## SrTiF₆ (No. 166)
PET-MAD-S 1.6+D3(BJ) (machine-learned potential) results
minimum optical phonon frequency ω_min at the Γ point (imaginary modes negative): -69.45 1/cm

## AuSnBi₂ (No. 59)
GGA-PBEsol results
minimum optical phonon frequency ω_min at the Γ point (imaginary modes negative): 10.31 1/cm

## Mg₂RhAu (No. 123)
MACE-MPA-0 (machine-learned potential) results
minimum optical phonon frequency ω_min at the Γ point (imaginary modes negative): 89.65 1/cm

## TiAuZn₂ (No. 216)
GGA-PBEsol results
minimum optical phonon frequency ω_min at the Γ point (imaginary modes negative): 120.5 1/cm